Computed values

| Formula | Space group | Theory | DOS near E_F (about ±0.2 eV) [states/eV per atom] |
|---|---|---|---|
| 2H-TaS2 | P63/mmc | DFT-LDA | 0.761 |